Simulation summary

CuLaON in P4/nmm | r2SCAN | N(E$_F$): 0.12 per eV per atom
GaZn$_4$Pt$_5$ in P4/mmm | r2SCAN | N(E$_F$): 0.21 per eV per atom
sudovikovite (PtSe$_2$) | r²SCAN+rVV10 | N(E$_F$): 0.081 per eV per atom
Hf3Fe2Ga4 in C2/m | r2SCAN | N(E$_F$): 0.39 per eV per atom